Calculated properties

Ba(OH)2·H2O (Cm)
functional: r2SCAN+rVV10, at 300 K with vibrations
mean atomic volume at T = 300 K (r²SCAN, lattice vibrations included): 10.29 A^3/atom

Li2BeCO4 (I-4)
functional: HSE06
calculated smallest valence-to-conduction band separation at the same k-point: 9.34 eV

CsHP2O6 (P1)
functional: r2SCAN
magnetic moment per atom: 0.00 Bohr magnetons per atom

K2MoCl4 (I4/mmm, No. 139)
functional: r2SCAN+rVV10
volumetric mass density: 2.68 g cm⁻³
signed distance to the hull of all other phases (positive above): 40 meV atom⁻¹
cohesive energy per atom: 3.67 eV per atom

Fe2CrO3F3 (P-3, No. 147)
functional: r2SCAN+U
remark: the magnetic order is undecided
magnetic moment per atom: 0.33 Bohr magnetons per atom

LiV2F6 (P312, No. 149)
functional: r2SCAN+U
calculated Eg: 0.35 eV

KTa(AsO4)2 (R-3, No. 148)
functional: r2SCAN
magnetic moment per atom: 0.00 Bohr magnetons per atom

Li2V5F12 (P312, No. 149)
functional: PBE
ΔEf: -2.52 eV per atom

Cr2TiO6 (P4_2/mnm, No. 136)
functional: r2SCAN+U
volumetric mass density: 4.66 g cm⁻³
electronic DOS g(EF): 0.191 per eV per atom

YMgFe3Co (R3m, No. 160)
functional: r2SCAN
maximum local magnetic moment: 2.68 μ_B
magnetization: 1.04 T
absolute DOS spin polarization at EF: 68 %
energy gain of the FM state over the most stable alternative spin configuration: 74 meV per magnetic atom

Ag2TeI6 (Fdd2, No. 43)
functional: r2SCAN
magnetic moment per atom: 0.00 Bohr magnetons per atom

delafossite silver cobaltite (R-3m, No. 166)
functional: r2SCAN+rVV10
shear modulus G: 57 GPa
elastic modulus (E): 156 GPa

TlBa2SbO6 (C2/m, No. 12)
functional: r2SCAN
magnetic moment per atom: 0.00 Bohr magnetons per atom

YPaBr8 (I-4, No. 82)
functional: DD-RSH-CAM with spin-orbit coupling
calculated Eg: 3.01 eV

CaMg5Te2O12 (P1, No. 1)
functional: HSE06
calculated Eg: 4.96 eV

Cs5GdS4 (P4_2mc, No. 105)
functional: PBE
ΔEf: -1.31 eV per atom